First-principles data

C$_{6}$H$_{6}$O$_{7}$ [P2$_{1}$2$_{1}$2$_{1}$, No. 19], pressurized to 2 GPa; r²SCAN+rVV10; calculated band gap 4.80 eV
bromoform (CHBr$_{3}$) [P6$_{3}$, No. 173], pressurized to 8 GPa; HSE06+D3; volume 17.6 Å3/atom
Y$_{3}$Ru$_{2}$Zn$_{4}$ [C2/m, No. 12]; HSEsol; calculated band gap 0.00 eV
B19 MoPt, uniaxially strained by +1% along [100], zero transverse strain; MS0; electronic density of states near the Fermi level (within about 0.2 eV) 0.612 states/eV per atom; mean Fermi velocity ⟨v$_{F}$⟩ 4.178 10⁵ m/s; E$_{strain}$ 2.773 meV per atom; uniaxial stress (tension positive) 6.077 GPa
WCo3 [P4/mmm]; MGGAC; net magnetic moment μ 1.12 Bohr magnetons per atom
Nb3VN5 [Cm]; LDA; electronic density of states near the Fermi level (within about 0.2 eV) 0.328 states/eV per atom
Sc2Rh4TlAl [P4/mmm]; HSE06 (remark: without LO-TO splitting); highest Γ-point phonon frequency 335 cm-1
C$_{2}$H$_{6}$O$_{6}$ [P2$_{1}$/c, No. 14], pressurized to 6 GPa; vdW-DF-cx; m$_{e}$* 4.04 m0
LaYSc$_{2}$O$_{6}$ [P4/mmm, No. 123]; WC (remark: doubtful: it includes the strain energy of another functional's geometry); heat of formation -3.30 eV per atom
NbP$_{2}$ [C2/m, No. 12]; HSE03; volume 15.8 Å3/atom
NaMgAsO$_{4}$ [I-4, No. 82]; r2SCAN; heat of formation -2.12 eV per atom
CrWN2 [Cm], -0.75% biaxial strain in the (001) plane; LDA; net magnetic moment μ 0.00 Bohr magnetons per atom